- TaWMo [I4mm]: r2SCAN absorption cross section per unit volume of a small sphere in water from 400 to 700 nm 11 μm²/μm³, absorption cross section per unit volume of a small sphere in water from 700 to 1350 nm 4.2 μm²/μm³